Simulation summary

## LaFeNiGe2 (space group I-4m2)
DFT-r2SCAN results
net spin moment: 0.0 μ_B/atom

## Ta3Zr5C8 (space group R-3m, No. 166)
DFT-PBE results
net spin moment: 0.0 μ_B/atom

## Gd4N2S3 (space group Pnnm)
DFT-PBE results
net spin moment: 0.0 μ_B/atom

## InTi5C4 (space group R-3m, No. 166)
DFT-r2SCAN results
net spin moment: 0.0 μ_B/atom

## Li2B2O3F2 (space group I-4, No. 82)
DFT-r2SCAN results
net spin moment: 0.0 μ_B/atom

## Cr8Ba9Si4O30 (space group R32, No. 155)
r2SCAN+U results
net spin moment: 0.0 μ_B/atom

## CrF2 (space group C2/m, No. 12)
r2SCAN+U results
net spin moment: 0.0 μ_B/atom

## Ga2IrLi4 (space group R-3m, No. 166)
DFT-r2SCAN results
net spin moment: 0.0 μ_B/atom

## RbAuS (space group Cmcm)
r2SCAN+rVV10 results
net spin moment: 0.0 μ_B/atom

## Rh4Ga (space group I4/m)
DFT-PBE results
net spin moment: 0.0 μ_B/atom

## U9C3P2S4 (space group P31m, No. 157)
DFT-r2SCAN results
remark: the magnetic order is undecided
net spin moment: 0.4 μ_B/atom

## LiC6Br (space group P-6m2, No. 187)
r2SCAN+rVV10 results
net spin moment: 0.0 μ_B/atom

## ZrCo2Ge (space group Fm-3m, No. 225)
DFT-r2SCAN results
net spin moment: 0.5 μ_B/atom

## AlTlO2 (space group Fd-3m, No. 227)
DFT-HSE06 results
net spin moment: 0.0 μ_B/atom

## CoW4C2P2 (space group P-4m2, No. 115)
DFT-r2SCAN results
net spin moment: 0.0 μ_B/atom

## CoFe3Sc2O9 (space group Cm)
r2SCAN+U results
net spin moment: 0.1 μ_B/atom